DFT results

With PET-OMAD-S+D3(BJ) (machine-learned potential), we obtain for Pb₂AlTaO₆ [P4/mmm] (+0.5% (001) biaxial strain) a strain energy per atom of 0.700 meV/atom and an average of the two in-plane principal stresses (tension taken as positive) of 1.875 GPa.
Calculations on Co2GeSi [P21] (+1.5% uniaxial strain along [100], other dimensions held) with r2SCAN yield a strain energy per atom of 2.480 meV/atom and an axial stress under uniaxial loading (tensile positive) of 4.696 GPa.
With PBEsol, we obtain for ordered Sn₀.₅Si₀.₅O₂ [Pc] (uniaxial [010] strain of +2%) a strain energy per atom of 0.269 meV/atom and an axial stress under uniaxial loading (tensile positive) of 0.482 GPa.
Calculations on Co2Ni3Si10 [R-3m] (+0.8% biaxial strain in the (0001) plane) with SevenNet-l3i5 (machine-learned potential) yield a strain energy per atom of 0.966 meV/atom and an average of the two in-plane principal stresses (tension taken as positive) of 1.491 GPa.
Calculations on CoNi4Si10 [Immm] (-3% biaxial strain in the (100) plane, other dimensions held) with PET-OMat-S (machine-learned potential) yield a strain energy per atom of 26.21 meV/atom and an average of the two in-plane principal stresses (tension taken as positive) of -11.92 GPa.
With Vashishta (force field), we obtain for low quartz (SiO₂) (ε_biax = +1.6% in the (0001) plane, all other strains zero) a strain energy per atom of 1.726 meV/atom and an average of the two in-plane principal stresses (tension taken as positive) of 1.325 GPa.
With PBEsol, we obtain for Mg2OsH6 [Fm-3m] (+1.5% biaxial strain in the (111) plane) a strain energy per atom of 1.782 meV/atom and an average of the two in-plane principal stresses (tension taken as positive) of 2.546 GPa.
With PBEsol, we obtain for wurtzite BeTe (-1.5% (0001) biaxial strain) a strain energy per atom of 4.698 meV/atom and an average of the two in-plane principal stresses (tension taken as positive) of -2.343 GPa.
Calculations on Cu₇In₃ [C2] (uniaxial [010] strain of +2%) with PET-OMAD-S (machine-learned potential) yield a strain energy per atom of 1.331 meV/atom and an axial stress under uniaxial loading (tensile positive) of 1.577 GPa.
With GFN1-xTB (tight binding), we obtain for ordered Ge₀.₄Si₀.₆ [C2/m] (-1% (001) biaxial strain) a strain energy per atom of 2.056 meV/atom and an average of the two in-plane principal stresses (tension taken as positive) of -1.447 GPa.
With CHGNet 0.3.0 (machine-learned potential), we obtain for ReO3-type WO₃ (+1% (110) biaxial strain) a strain energy per atom of 3.143 meV/atom and an average of the two in-plane principal stresses (tension taken as positive) of 3.543 GPa.
With PBE, we obtain for rhombohedral Ba₂BiTaO₆ (-1% (0001) biaxial strain) a strain energy per atom of 2.283 meV/atom and an average of the two in-plane principal stresses (tension taken as positive) of -2.155 GPa.